{"formula": "orthorhombic PdSi", "xc": "r²SCAN", "intrinsic resistivity at 300 K [μΩ·cm]": 15, "experiment": "resistivity = 20 μΩ cm"}
{"formula": "BaCu13", "sg": "Fm-3c", "xc": "r²SCAN", "intrinsic resistivity at 300 K [μΩ·cm]": 7}
{"formula": "fluorite-type PtAl2", "xc": "r²SCAN", "intrinsic resistivity at 300 K [μΩ·cm]": 7}
{"formula": "MgTi3N", "sg": "Pm-3m", "xc": "r²SCAN", "intrinsic resistivity at 300 K [μΩ·cm]": 39}
{"formula": "LaRu2Ge2", "sg": "I4/mmm", "xc": "r²SCAN", "intrinsic resistivity at 300 K [μΩ·cm]": 19}
{"formula": "Y2CuGa3", "sg": "P3m1", "xc": "r²SCAN", "intrinsic resistivity at 300 K [μΩ·cm]": 32}
{"formula": "SrPtSi3", "sg": "I4mm", "xc": "r²SCAN", "intrinsic resistivity at 300 K [μΩ·cm]": 23}
{"formula": "La6Pd13Zn4", "sg": "Im-3m", "xc": "r²SCAN", "intrinsic resistivity at 300 K [μΩ·cm]": 43}
{"formula": "ThNi2B2C", "sg": "I4/mmm", "xc": "PBEsol+SOC", "intrinsic resistivity at 300 K [μΩ·cm]": 23}
{"formula": "PtTe", "sg": "R-3m", "xc": "r²SCAN", "intrinsic resistivity at 300 K [μΩ·cm]": 13}
{"formula": "permingeatite (Cu3SbSe4)", "xc": "PBEsol+SOC", "intrinsic resistivity at 300 K [μΩ·cm]": 61}
{"formula": "Y2Ru", "sg": "I4/mcm", "xc": "r²SCAN", "intrinsic resistivity at 300 K [μΩ·cm]": 41}